DFT results

According to rev-vdW-DF2, Mg3PtPd [Cmcm] (remark: doubtful: it includes the strain energy of another functional's geometry) has an E_f of -0.55 eV atom⁻¹. At the HSE12 level, the (100) Li2HgSiSe4 surface [I-42m, no. 121] (5.7 Å slab) shows a calculated minimum direct band gap of 2.557 eV. At the HSE06 level, Hf4AlC3 [P63/mmc, no. 194] shows a C33 of 333.3 GPa, a C44 of 143.2 GPa and a νH of 0.174. At the r²SCAN level, In_Ga in CdGaNO [Pca21, no. 29] (1-in-8 replacement) shows a ΔE_sub of 1.35 eV. According to vdW-DF-cx, the (100) surface of BaO4 [C2/c] (4.9 Å film) (remark: doubtful: it includes the strain energy of another functional's geometry) has a surface energy of 0.46 J/m2. At the r²SCAN+rVV10 level, Mg6CoSn2 [P-62m, no. 189] shows a N(E) within ~0.4 eV of EF of 0.414 states/eV per atom. At the PBEsol level, Si_Ge in Cu2GeSe3 (copper germanium selenide) [P31m, no. 157] (1-in-6 replacement) shows a ΔE_sub of -0.30 eV. According to HSE06, CoCu3Al5 [I-4m2] has a N(E) within ~0.2 eV of EF of 0.292 states/eV per atom, a spin polarization ratio near the Fermi energy of -6.64 % and a largest atomic spin magnetic moment of 1.927 μB.